O–Hf pair (neutral atoms, isolated), collision: head-on, energy: CM frame, electronic state: lowest found | scalar-relativistic PBE0 (remark: not checked against measurements) | minimum approach distance at an energy of 300 eV 0.672 angstrom | minimum approach distance at an energy of 1000 eV 0.4732 angstrom | minimum approach distance at an energy of 3000 eV 0.3219 angstrom
Al–Zn pair (neutral atoms, isolated), collision: head-on, energy: CM frame, electronic state: lowest found | scalar-relativistic CCSD(T) (remark: not checked against measurements) | minimum approach distance at an energy of 1000 eV 0.457 angstrom | minimum approach distance at an energy of 3000 eV 0.3034 angstrom
an isolated pair of neutral Nb and I atoms, lowest electronic state found, head-on collision, by centre-of-mass energy | scalar-relativistic LDA (remark: not checked against measurements) | minimum approach distance at an energy of 1000 eV 0.706 angstrom | minimum approach distance at an energy of 3000 eV 0.505 angstrom
Ge–Tl pair (neutral atoms, isolated), collision: head-on, energy: CM frame, electronic state: lowest found | scalar-relativistic LDA (remark: not checked against measurements) | minimum approach distance at an energy of 300 eV 0.929 angstrom | minimum approach distance at an energy of 1000 eV 0.686 angstrom | minimum approach distance at an energy of 3000 eV 0.505 angstrom
Ba–Tl pair (neutral atoms, isolated), collision: head-on, energy: CM frame, electronic state: lowest found | scalar-relativistic MP2 (remark: not checked against measurements; lacks spin-orbit coupling, which matters here) | minimum approach distance at an energy of 1 eV 2.544 angstrom | minimum approach distance at an energy of 3 eV 2.315 angstrom | minimum approach distance at an energy of 10 eV 1.985 angstrom | minimum approach distance at an energy of 30 eV 1.662 angstrom | minimum approach distance at an energy of 100 eV 1.326 angstrom
Co–Kr pair (neutral atoms, isolated), collision: head-on, energy: CM frame, electronic state: lowest found | scalar-relativistic MP2 (remark: not checked against measurements) | minimum approach distance at an energy of 30 eV 1.274 angstrom | minimum approach distance at an energy of 100 eV 1.012 angstrom | minimum approach distance at an energy of 300 eV 0.799 angstrom | minimum approach distance at an energy of 1000 eV 0.577 angstrom | minimum approach distance at an energy of 3000 eV 0.4001 angstrom
Ge–Rh pair (neutral atoms, isolated), collision: head-on, energy: CM frame, electronic state: lowest found | scalar-relativistic ωB97M-V (remark: not checked against measurements) | minimum approach distance at an energy of 1000 eV 0.623 angstrom | minimum approach distance at an energy of 3000 eV 0.4513 angstrom
P–Pd pair (neutral atoms, isolated), collision: head-on, energy: CM frame, electronic state: lowest found | scalar-relativistic r²SCAN (remark: not checked against measurements) | minimum approach distance at an energy of 1 eV 1.653 angstrom | minimum approach distance at an energy of 3 eV 1.580 angstrom | minimum approach distance at an energy of 10 eV 1.428 angstrom | minimum approach distance at an energy of 30 eV 1.233 angstrom | minimum approach distance at an energy of 100 eV 0.998 angstrom | minimum approach distance at an energy of 300 eV 0.782 angstrom
an isolated pair of neutral Ar and Hg atoms, lowest electronic state found, head-on collision, by centre-of-mass energy | scalar-relativistic PBE0 (remark: not checked against measurements) | minimum approach distance at an energy of 1000 eV 0.625 angstrom | minimum approach distance at an energy of 3000 eV 0.4379 angstrom
an isolated pair of neutral Hg and Bi atoms, lowest electronic state found, head-on collision, by centre-of-mass energy | scalar-relativistic ωB97M-V (remark: not checked against measurements) | minimum approach distance at an energy of 300 eV 1.082 angstrom | minimum approach distance at an energy of 1000 eV 0.819 angstrom | minimum approach distance at an energy of 3000 eV 0.611 angstrom
He–Au pair (neutral atoms, isolated), collision: head-on, energy: CM frame, electronic state: lowest found | scalar-relativistic MP2 (remark: not checked against measurements) | minimum approach distance at an energy of 1000 eV 0.3051 angstrom | minimum approach distance at an energy of 3000 eV 0.1863 angstrom
Ru–Lu pair (neutral atoms, isolated), collision: head-on, energy: CM frame, electronic state: lowest found | scalar-relativistic LDA (remark: not checked against measurements) | minimum approach distance at an energy of 1000 eV 0.704 angstrom | minimum approach distance at an energy of 3000 eV 0.521 angstrom
an isolated pair of neutral Sr and Pb atoms, lowest electronic state found, head-on collision, by centre-of-mass energy | scalar-relativistic PBE0 (remark: not checked against measurements; lacks spin-orbit coupling, which matters here) | minimum approach distance at an energy of 1 eV 2.425 angstrom | minimum approach distance at an energy of 3 eV 2.225 angstrom | minimum approach distance at an energy of 10 eV 1.903 angstrom | minimum approach distance at an energy of 30 eV 1.592 angstrom | minimum approach distance at an energy of 100 eV 1.261 angstrom
an isolated pair of neutral B and Pt atoms, lowest electronic state found, head-on collision, by centre-of-mass energy | scalar-relativistic LDA (remark: not checked against measurements; lacks spin-orbit coupling, which matters here) | minimum approach distance at an energy of 1 eV 1.287 angstrom | minimum approach distance at an energy of 3 eV 1.252 angstrom | minimum approach distance at an energy of 10 eV 1.163 angstrom | minimum approach distance at an energy of 30 eV 1.022 angstrom | minimum approach distance at an energy of 100 eV 0.823 angstrom
an isolated pair of neutral Ni and Hg atoms, lowest electronic state found, head-on collision, by centre-of-mass energy | scalar-relativistic r²SCAN (remark: not checked against measurements) | minimum approach distance at an energy of 1000 eV 0.661 angstrom | minimum approach distance at an energy of 3000 eV 0.4857 angstrom
an isolated pair of neutral Sc and W atoms, lowest electronic state found, head-on collision, by centre-of-mass energy | scalar-relativistic MP2 (remark: not checked against measurements; lacks spin-orbit coupling, which matters here; far from CCSD(T), as second order isn't enough) | minimum approach distance at an energy of 3 eV 1.593 angstrom | minimum approach distance at an energy of 10 eV 1.459 angstrom
F–La pair (neutral atoms, isolated), collision: head-on, energy: CM frame, electronic state: lowest found | scalar-relativistic LDA (remark: not checked against measurements) | minimum approach distance at an energy of 1000 eV 0.4899 angstrom
K–Pd pair (neutral atoms, isolated), collision: head-on, energy: CM frame, electronic state: lowest found | scalar-relativistic MP2 (remark: not checked against measurements) | minimum approach distance at an energy of 1000 eV 0.580 angstrom | minimum approach distance at an energy of 3000 eV 0.3955 angstrom
Ne–Zr pair (neutral atoms, isolated), collision: head-on, energy: CM frame, electronic state: lowest found | scalar-relativistic LDA (remark: not checked against measurements) | minimum approach distance at an energy of 1000 eV 0.4662 angstrom | minimum approach distance at an energy of 3000 eV 0.3048 angstrom
Mn–Hf pair (neutral atoms, isolated), collision: head-on, energy: CM frame, electronic state: lowest found | scalar-relativistic CCSD(T) (remark: not checked against measurements; lacks spin-orbit coupling, which matters here; less sure, as one determinant describes the pair poorly) | minimum approach distance at an energy of 1 eV 1.837 angstrom | minimum approach distance at an energy of 3 eV 1.669 angstrom | minimum approach distance at an energy of 10 eV 1.443 angstrom | minimum approach distance at an energy of 30 eV 1.255 angstrom
free pair of neutral niobium atoms, collision: head-on, energy: CM frame, electronic state: lowest found | scalar-relativistic ωB97M-V (remark: not checked against measurements) | minimum approach distance at an energy of 1000 eV 0.661 angstrom | minimum approach distance at an energy of 3000 eV 0.4704 angstrom
free pair of neutral indium atoms, collision: head-on, energy: CM frame, electronic state: lowest found | scalar-relativistic LDA (remark: not checked against measurements) | minimum approach distance at an energy of 1 eV 2.067 angstrom | minimum approach distance at an energy of 3 eV 1.948 angstrom | minimum approach distance at an energy of 10 eV 1.738 angstrom | minimum approach distance at an energy of 30 eV 1.501 angstrom | minimum approach distance at an energy of 100 eV 1.230 angstrom | minimum approach distance at an energy of 300 eV 0.977 angstrom
an isolated pair of neutral Ga and Tl atoms, lowest electronic state found, head-on collision, by centre-of-mass energy | scalar-relativistic MP2 (remark: not checked against measurements) | minimum approach distance at an energy of 300 eV 0.925 angstrom
an isolated pair of neutral Ge and Pt atoms, lowest electronic state found, head-on collision, by centre-of-mass energy | scalar-relativistic r²SCAN (remark: not checked against measurements; lacks spin-orbit coupling, which matters here) | minimum approach distance at an energy of 1 eV 1.690 angstrom | minimum approach distance at an energy of 3 eV 1.645 angstrom | minimum approach distance at an energy of 10 eV 1.535 angstrom | minimum approach distance at an energy of 30 eV 1.369 angstrom | minimum approach distance at an energy of 100 eV 1.139 angstrom | minimum approach distance at an energy of 300 eV 0.908 angstrom
Na–Sb pair (neutral atoms, isolated), collision: head-on, energy: CM frame, electronic state: lowest found | scalar-relativistic MP2 (remark: not checked against measurements) | minimum approach distance at an energy of 1000 eV 0.513 angstrom | minimum approach distance at an energy of 3000 eV 0.3435 angstrom
C–Te pair (neutral atoms, isolated), collision: head-on, energy: CM frame, electronic state: lowest found | scalar-relativistic CCSD(T) (remark: not checked against measurements) | minimum approach distance at an energy of 1 eV 1.468 angstrom | minimum approach distance at an energy of 3 eV 1.422 angstrom | minimum approach distance at an energy of 10 eV 1.311 angstrom | minimum approach distance at an energy of 30 eV 1.141 angstrom | minimum approach distance at an energy of 100 eV 0.885 angstrom | minimum approach distance at an energy of 300 eV 0.650 angstrom
Se–Nb pair (neutral atoms, isolated), collision: head-on, energy: CM frame, electronic state: lowest found | scalar-relativistic r²SCAN (remark: not checked against measurements) | minimum approach distance at an energy of 1000 eV 0.624 angstrom | minimum approach distance at an energy of 3000 eV 0.448 angstrom
an isolated pair of neutral Al and P atoms, lowest electronic state found, head-on collision, by centre-of-mass energy | scalar-relativistic PBE0 (remark: not checked against measurements) | minimum approach distance at an energy of 1 eV 1.688 angstrom | minimum approach distance at an energy of 3 eV 1.586 angstrom | minimum approach distance at an energy of 10 eV 1.397 angstrom | minimum approach distance at an energy of 30 eV 1.143 angstrom | minimum approach distance at an energy of 100 eV 0.833 angstrom | minimum approach distance at an energy of 300 eV 0.605 angstrom
an isolated pair of neutral Ge and As atoms, lowest electronic state found, head-on collision, by centre-of-mass energy | scalar-relativistic Hartree-Fock (remark: not checked against measurements) | minimum approach distance at an energy of 1 eV 1.851 angstrom | minimum approach distance at an energy of 3 eV 1.739 angstrom | minimum approach distance at an energy of 10 eV 1.532 angstrom | minimum approach distance at an energy of 30 eV 1.298 angstrom | minimum approach distance at an energy of 100 eV 1.023 angstrom | minimum approach distance at an energy of 300 eV 0.805 angstrom
Mg–Mo pair (neutral atoms, isolated), collision: head-on, energy: CM frame, electronic state: lowest found | scalar-relativistic CCSD(T) (remark: not checked against measurements) | minimum approach distance at an energy of 1 eV 2.208 angstrom | minimum approach distance at an energy of 30 eV 1.293 angstrom | minimum approach distance at an energy of 100 eV 0.993 angstrom | minimum approach distance at an energy of 1000 eV 0.501 angstrom | minimum approach distance at an energy of 3000 eV 0.3299 angstrom
N–Sb pair (neutral atoms, isolated), collision: head-on, energy: CM frame, electronic state: lowest found | scalar-relativistic r²SCAN (remark: not checked against measurements) | minimum approach distance at an energy of 1000 eV 0.4525 angstrom | minimum approach distance at an energy of 3000 eV 0.2889 angstrom
Be–Ni pair (neutral atoms, isolated), collision: head-on, energy: CM frame, electronic state: lowest found | scalar-relativistic Hartree-Fock (remark: not checked against measurements) | minimum approach distance at an energy of 3000 eV 0.1771 angstrom